Computed values

ZrCl4 [P2/c] by r2SCAN, without spin-orbit coupling -> mean electron mass 4.59 electron masses
Lu2RuZn [P4/mmm] by r²SCAN -> logarithmic mean energy of the phonons that couple in r2SCAN 11.2 meV, London penetration depth without defects in r2SCAN 43 nm, coherence length without defects in r2SCAN 3514 nm, product of λ and the phonons' mean square energy 66 meV²
F3Sb [Ama2] by r2SCAN+D3 -> density 4.67 g/cm³, energy above competing phases -80 meV/atom [observed: density 4.38 g/cm³]
BeN2W [P6_3mc] by DD-r2SCANH with spin-orbit coupling -> calculated band gap 1.75 eV
Li4Mg2AlSi [P-4m2] by PBEsol -> phonon-limited resistivity at 300 K along the best direction 11.78 μΩ cm, ratio of the highest to the lowest resistivity by direction 1.48, phonon-limited resistivity at 77 K by Ziman's formula 1.56 μΩ cm, rise of the phonon-limited resistivity with temperature at 300 K 0.39 % per K, Drude lifetime of the electrons at 300 K 20.2 fs, plasma energy in PBEsol 4.28 eV
AuBiO2 [C2/m] by r²SCAN -> energy of formation -0.76 eV per atom
FOSb [Pnma] by r²SCAN -> highest vibration at Γ, without the longitudinal shift 641 cm⁻¹, strongest Raman line between 120 and 400 cm⁻¹ 247 cm⁻¹, scattering efficiency of the strongest Raman line between 120 and 400 cm⁻¹ 152.0 10⁻⁹ per cm and steradian, scattering efficiency of all the Raman lines between 120 and 400 cm⁻¹, longitudinal ones aside 334.5 10⁻⁹ per cm and steradian, share of the strongest Raman line between 120 and 400 cm⁻¹ in the spectrum's area 28 %
Au2Be [I4/mmm] by r²SCAN -> density 15.56 g/cm³, energy above competing phases -7 meV/atom, cohesive energy 3.64 eV/atom, states at Fermi level 0.24 per eV per atom